Computed values

| compound | space group | experiment | method | remark | net magnetic moment μ [μB per atom] |
|---|---|---|---|---|---|
| YFe₄Rh₂ | P4₂/mnm, No. 136 | - | DFT-r2SCAN | - | 1.8 |
| UTa4N5 | P63/mmc | - | DFT-r2SCAN | the magnetic order is undecided | 0.2 |
| NaInSe₂ | P6₃/mmc, No. 194 | - | DFT-r2SCAN | - | 0.0 |
| Mn₂FeSe₄ | Fd3̄m, No. 227 | - | DFT-r2SCAN | - | 0.6 |
| ordered Cs₀.₅Na₀.₅BaI₂ | P2₁/c, No. 14 | - | r2SCAN+rVV10 | - | 0.0 |
| K4(CO3)(O2) | P-1 | - | DFT-r2SCAN | - | 0.0 |
| ferroelectric NaNO₂ | - | - | r2SCANh | - | 0.0 |
| AgTaCl7 | P-1 | - | r2SCAN+rVV10 | - | 0.0 |
| Na₂AgHgF₆ | P2₁/c, No. 14 | - | DFT-r2SCAN | - | 0.0 |
| Pd3Cu | Pm-3m | - | DFT-PBE | - | 0.0 |
| MnNiSi | F4̄3m, No. 216 | MnNiSi (phase not stated): saturation moment per atom 0.837 μB (4.2 K, at 21.6 kOe) | DFT-r2SCAN | - | 1.1 |
| Li₂B₂O₃F₂ | R32, No. 155 | - | DFT-r2SCAN | - | 0.0 |
| CrMnGaC | R3m, No. 160 | - | DFT-PBE | - | 0.5 |
| IrTeI | Pmmn, No. 59 | - | r2SCAN+D4 | - | 0.0 |
| La2LuAlO6 | C2/m | - | DFT-HSE06 | - | 0.0 |
| Mn₁₂F₂₃ | P1, No. 1 | - | r2SCAN+U+rVV10 | - | 0.0 |